First-principles data

amorphous Al2O3 with 7.2 F per nm², surface Al atom (bonded to F and 4 O; 2.0 Å below the surface's top heavy atom); HSE06 ΔSCF on r2SCAN+rVV10 geometries (remark: its lab check passed, but had no case like this; one small patch, and a learned potential made the glass; the surface is metastable, as it has a lower form; its calibration, in a metal, may not carry over); Al 2p3/2 BE (vs. E_vac, one-point calibration to experiment): 82.10 eV